At the transition-state theory on r2SCAN+rVV10 level, the reaction Hf(MeCp)2Me(OMe) → Hf(MeCp)2(OMe)* + Me* (Hf(MeCp)2Me(OMe) = methoxo(methyl)bis(methylcyclopentadienyl)hafnium) at a full inhibitor layer of (dimethylamino)trimethylsilane (bound by SiMe3(NMe2) → SiC5H14N* + ½ H2; 1.9 per nm²) on bare Ru(0001) (1.57 nm² cell, gas at 10 Pa) (remark: not checked against measurements; a product has no bond to the surface, and might desorb; from a constrained structure, not a true saddle; the inhibitors move aside, over an unknown barrier; the product can fall back, so it assumes a further step that takes 1 s; the top may be a constrained point on the way into the layer; with estimated vibrations) shows a common logarithm of the net per-site reaction rate in s⁻¹ at 150 °C, competition from other reactions ignored of -17.8, a common logarithm of the net per-site reaction rate in s⁻¹ at 250 °C, competition from other reactions ignored of -17.8 and a common logarithm of the net per-site reaction rate in s⁻¹ at 350 °C, competition from other reactions ignored of -17.8.